CaIrLaZn in Amm2, uniaxially strained by -1.5% along [001]
functional: DFT-r2SCAN
DOS within ~0.2 eV of E<sub>F</sub>: 0.614 states/eV per atom
Fermi-surface average of v<sub>F</sub>: 3.787 10⁵ m/s
ΔE vs. the undeformed cell: 0.935 meV per atom
stress along the uniaxial loading direction (positive for tension): -0.905 GPa

C<sub>4</sub>Ti<sub>2</sub>WZr in C2/m
functional: DFT-r2SCAN
DOS within ~0.2 eV of E<sub>F</sub>: 0.294 states/eV per atom

FeCuSe3 in R-3
functional: DFT-PBEsol
DOS within ~0.2 eV of E<sub>F</sub>: 0.878 states/eV per atom
highest spin moment of any atom: 0.983 Bohr magnetons

Al<sub>3</sub>Np in Pm-3m, uniaxially strained by +4.5% along [110]
functional: SCAN+rVV10
remark: not the ground state
DOS within ~0.2 eV of E<sub>F</sub>: 2.152 states/eV per atom
Fermi-surface average of v<sub>F</sub>: 1.214 10⁵ m/s
spin polarisation in the vicinity of the Fermi level: 77.50 %
highest spin moment of any atom: 3.836 Bohr magnetons
ΔE vs. the undeformed cell: 17.43 meV per atom
stress along the uniaxial loading direction (positive for tension): 6.310 GPa
measured: unstrained Al3Np (AuCu3 type, Pm-3m): ordered moment 1.2 μB (for Np, neutron diffraction or Mössbauer)

TiMoRuIr5 in Pmm2
functional: DFT-HSE06
DOS within ~0.2 eV of E<sub>F</sub>: 0.308 states/eV per atom

yttrium disilicide in P6/mmm
functional: SCAN
DOS within ~0.2 eV of E<sub>F</sub>: 0.552 states/eV per atom
Fermi-surface average of v<sub>F</sub>: 7.382 10⁵ m/s

Al<sub>4</sub>CuMo<sub>5</sub> in P4/mmm
functional: BEEF-vdW
DOS within ~0.2 eV of E<sub>F</sub>: 0.714 states/eV per atom

PtV in Pm-3m, constrained to the TiPt lattice
functional: r2SCAN+rVV10
DOS within ~0.2 eV of E<sub>F</sub>: 1.246 states/eV per atom
Fermi-surface average of v<sub>F</sub>: 3.080 10⁵ m/s
spin polarisation in the vicinity of the Fermi level: 49.27 %
highest spin moment of any atom: 2.155 Bohr magnetons

VRh3 in Pm-3m, +2.4% biaxial strain in the (111) plane, other dimensions held
functional: DFT (LDA)
DOS within ~0.2 eV of E<sub>F</sub>: 0.621 states/eV per atom
Fermi-surface average of v<sub>F</sub>: 4.720 10⁵ m/s
ΔE vs. the undeformed cell: 32.77 meV per atom
half-trace of the in-plane stress tensor (compression negative): 15.86 GPa

RhSn in C2/m
functional: DFT-PBEsol
DOS within ~0.2 eV of E<sub>F</sub>: 0.265 states/eV per atom
Fermi-surface average of v<sub>F</sub>: 4.435 10⁵ m/s

AlMn<sub>3</sub>Ta<sub>2</sub> in P4/mmm, under biaxial strain of -3.6% in the (110) plane, other dimensions fixed
functional: rMS-RPBEl
DOS within ~0.2 eV of E<sub>F</sub>: 0.597 states/eV per atom
spin polarisation in the vicinity of the Fermi level: -66.27 %
highest spin moment of any atom: 0.904 Bohr magnetons
ΔE vs. the undeformed cell: 65.85 meV per atom
half-trace of the in-plane stress tensor (compression negative): -21.61 GPa

MnSTe in P-6m2
functional: r2SCAN+rVV10
remark: not the ground state
DOS within ~0.2 eV of E<sub>F</sub>: 0.301 states/eV per atom
spin polarisation in the vicinity of the Fermi level: 83.92 %
highest spin moment of any atom: 3.748 Bohr magnetons

BaCa<sub>4</sub>Sr<sub>4</sub> in I4/mmm
functional: DFT-r2SCAN
DOS within ~0.2 eV of E<sub>F</sub>: 1.157 states/eV per atom

AgIr<sub>2</sub>Zn<sub>5</sub> in I4/mmm, constrained to the Ir<sub>2</sub>CuZn<sub>5</sub> lattice
functional: vdW-DF-C09
DOS within ~0.2 eV of E<sub>F</sub>: 0.327 states/eV per atom

B20 AlPt in P2<sub>1</sub>3, uniaxially strained by +1.5% along [110]
functional: HSEsol
DOS within ~0.2 eV of E<sub>F</sub>: 0.150 states/eV per atom
ΔE vs. the undeformed cell: 2.218 meV per atom
stress along the uniaxial loading direction (positive for tension): 3.397 GPa

Mo<sub>5</sub>Ti<sub>3</sub> in Imm2
functional: DFT-r2SCAN
DOS within ~0.2 eV of E<sub>F</sub>: 1.089 states/eV per atom